Simulation summary

Calculations on WMnCrAl [F-43m] with HSE06 (remark: doubtful) yield a longitudinal speed of sound in a polycrystal of 4.820 km/s, a transverse speed of sound in a polycrystal of 2.588 km/s and an elastic Debye temperature of 348.6 K.
With PBEsol, we obtain for LiMg2Ir3Ni3Ga3 [Imm2] a longitudinal speed of sound in a polycrystal of 4.859 km/s, a transverse speed of sound in a polycrystal of 2.465 km/s and an elastic Debye temperature of 351.0 K.